Simulation summary

r²SCAN+rVV10 run on AlB2N3 in Fmm2, no. 42, under 2 GPa finished: lattice constant a = 6.093 Å, lattice constant b = 8.119 Å, lattice constant c = 4.655 Å, density = 2.614 g/cm³, mean distance to the nearest neighbour = 1.508 Å, shortest distance from Al to its first shell of neighbours = 1.778 Å
DFT-PBEsol run on YInAl2N4 in Pmmm, no. 47, under 2.5 GPa finished: lattice constant a = 3.169 Å, lattice constant b = 4.508 Å, lattice constant c = 6.245 Å, density = 5.838 g/cm³, mean distance to the nearest neighbour = 2.213 Å, shortest distance from Al to its first shell of neighbours = 2.208 Å
DFT-PBEsol run on InAl2P3 in P3m1, no. 156 finished: lattice constant a = 3.961 Å, lattice constant c = 9.717 Å, density = 3.291 g/cm³, mean distance to the nearest neighbour = 2.389 Å, shortest distance from Al to its first shell of neighbours = 2.352 Å, longest distance from Al to its first shell of neighbours = 2.404 Å
DFT-PBEsol run on MgZnSeTe in P3m1, no. 156 finished: lattice constant a = 4.262 Å, lattice constant c = 6.934 Å, density = 4.510 g/cm³, mean distance to the nearest neighbour = 2.526 Å
DFT-PBE run on sodium yttrium fluoride in R-3m, no. 166 finished: lattice constant a = 3.954 Å, lattice constant c = 19.23 Å, density = 3.595 g/cm³, mean distance to the nearest neighbour = 2.277 Å; vs experiment: NaYF4 (β, fluorite structure, Fm-3m): density = 3.87 g/cm³ (298 K)
DFT-PBEsol run on La2Ru3Fe3Si4 in P2/m, -1% uniaxial strain along [010] finished: lattice constant a = 5.307 Å, lattice constant b = 7.139 Å, lattice constant c = 5.451 Å, density = 7.784 g/cm³, mean distance to the nearest neighbour = 2.474 Å, shortest distance from La to its first shell of neighbours = 3.139 Å
DFT-PBEsol run on In2GaSe4, 2D slab finished: lattice constant a = 4.071 Å, mean distance to the nearest neighbour = 2.568 Å, height between the outermost atoms = 10.17 Å, shortest distance from Ga to its first shell of neighbours = 2.429 Å, longest distance from Ga to its first shell of neighbours = 2.519 Å
DFT-r2SCAN run on Hf2NbO6 in P-3m1, no. 164, -3% biaxial strain parallel to (0001) finished: lattice constant a = 3.430 Å, lattice constant c = 9.091 Å, density = 9.784 g/cm³, mean distance to the nearest neighbour = 2.131 Å, shortest distance from O to its first shell of neighbours = 2.127 Å, longest distance from O to its first shell of neighbours = 2.516 Å
DFT-PBEsol run on Li2Mn2CoO8 in C2/m (remark: doubtful) finished: lattice constant a = 9.649 Å, lattice constant b = 5.596 Å, lattice constant c = 5.895 Å, density = 3.966 g/cm³, mean distance to the nearest neighbour = 1.852 Å, β of the conventional cell = 125.2 °
rVV10 run on MoPtSe4 in P-6m2, no. 187 finished: lattice constant a = 3.455 Å, lattice constant c = 12.81 Å, density = 7.611 g/cm³, mean distance to the nearest neighbour = 2.590 Å
DFT-PBEsol run on Y2MnCoPb2 in P-4m2 finished: lattice constant a = 4.399 Å, lattice constant c = 6.875 Å, density = 8.816 g/cm³, mean distance to the nearest neighbour = 2.817 Å
DFT-PBEsol run on La2ScAlO6 in R-3, no. 148, +0.8% biaxial strain parallel to (0001) finished: lattice constant a = 5.601 Å, lattice constant c = 13.29 Å, density = 6.152 g/cm³, mean distance to the nearest neighbour = 2.033 Å, shortest distance from O to its first shell of neighbours = 1.920 Å, longest distance from O to its first shell of neighbours = 2.078 Å